Calculated properties

[r2SCAN+rVV10] amorphous Ga₀.₃Zn₀.₂₉In₀.₂₄Si₀.₁₇O₁.₄₄ (remark: a learned potential made the glass): material density = 5.113 g cm⁻³, modulus of elasticity in tension = 91.9 GPa, average cation CN = 4.57, mean bond length = 1.949 Å, per-atom formation energy = -2.03 eV per atom
[r2SCAN+rVV10] amorphous Hf54Ti30Ta16 oxide (remark: a learned potential made the glass): material density = 7.691 g cm⁻³, modulus of elasticity in tension = 122 GPa, average cation CN = 6.10, mean bond length = 2.042 Å, per-atom formation energy = -3.47 eV per atom
[r2SCAN+rVV10] amorphous Hf₀.₈Al₀.₂Ox (remark: a learned potential made the glass): material density = 8.517 g cm⁻³, modulus of elasticity in tension = 156 GPa, average cation CN = 6.11, mean bond length = 2.062 Å, per-atom formation energy = -3.63 eV per atom
[r²SCAN] amorphous Co₀.₅₈B₀.₂₈W₀.₀₉Ta₀.₀₅ (remark: a learned potential made the glass): material density = 10.40 g cm⁻³, mean coordination = 11.8, mean bond length = 2.416 Å, per-atom formation energy = -0.00305 eV per atom
[r2SCAN+rVV10] amorphous Al40Hf38La22 oxide (remark: a learned potential made the glass): material density = 6.621 g cm⁻³, modulus of elasticity in tension = 127 GPa, average cation CN = 5.83, mean bond length = 2.123 Å, per-atom formation energy = -3.57 eV per atom
[r2SCAN+rVV10] amorphous Si64La22Mg8K6 oxide (remark: a learned potential made the glass): material density = 3.476 g cm⁻³, modulus of elasticity in tension = 71.0 GPa, average cation CN = 4.94, mean bond length = 2.051 Å, per-atom formation energy = -3.16 eV per atom
[r2SCAN+rVV10] amorphous In59Sn36Hf5 oxide (remark: a learned potential made the glass): material density = 6.972 g cm⁻³, modulus of elasticity in tension = 116 GPa, average cation CN = 5.82, mean bond length = 2.123 Å, per-atom formation energy = -1.89 eV per atom
[r2SCAN+rVV10] amorphous Ge36Sb31Te33 (remark: a learned potential made the glass): material density = 5.791 g cm⁻³, modulus of elasticity in tension = 34.5 GPa, mean coordination = 3.14, mean bond length = 2.731 Å, per-atom formation energy = 0.0943 eV per atom
[r2SCAN+rVV10] amorphous Zr₀.₇₆Mg₀.₂₄Ox (remark: a learned potential made the glass): material density = 5.092 g cm⁻³, modulus of elasticity in tension = 136 GPa, average cation CN = 6.11, mean bond length = 2.110 Å, per-atom formation energy = -3.52 eV per atom
[a learned potential] amorphous Se₀.₃₂₈Ge₀.₃₁Si₀.₂Te₀.₁₆₂: mass density ρ_m = 4.201 g cm⁻³, number density of atoms = 33.88 atoms/nm³, mean coordination number ⟨r⟩ = 3.03
[a learned potential] amorphous Se₀.₄₁As₀.₃₉Sb₀.₂: mass density ρ_m = 4.775 g cm⁻³, number density of atoms = 33.45 atoms/nm³, mean coordination number ⟨r⟩ = 2.669
[r2SCAN+rVV10] amorphous Hf82La10Al8 oxynitride with 32% N (remark: a learned potential made the glass): material density = 8.989 g cm⁻³, modulus of elasticity in tension = 145 GPa, average cation CN = 5.96, mean bond length = 2.155 Å, per-atom formation energy = -3.01 eV per atom
[r²SCAN] amorphous Ni81Al19 (remark: a learned potential made the glass): material density = 7.829 g cm⁻³, mean coordination = 12.2, mean bond length = 2.492 Å, per-atom formation energy = -0.156 eV per atom
[r2SCAN+rVV10] amorphous Si₀.₅Al₀.₃₇Mg₀.₁₃O₁.₆₉ (remark: a learned potential made the glass): material density = 2.587 g cm⁻³, modulus of elasticity in tension = 88.8 GPa, average cation CN = 4.16, mean bond length = 1.742 Å, per-atom formation energy = -3.03 eV per atom
[r2SCAN+rVV10] amorphous Te₀.₆₆Sb₀.₁₇Ge₀.₁₁Si₀.₀₆ (remark: a learned potential made the glass): material density = 5.447 g cm⁻³, modulus of elasticity in tension = 20.6 GPa, mean coordination = 2.70, mean bond length = 2.758 Å, per-atom formation energy = 0.0232 eV per atom
[r2SCAN+rVV10] amorphous TiTeOx (Ti:Te = 75:25) (remark: a learned potential made the glass): material density = 4.336 g cm⁻³, modulus of elasticity in tension = 81.9 GPa, average cation CN = 5.14, mean bond length = 1.933 Å, per-atom formation energy = -2.74 eV per atom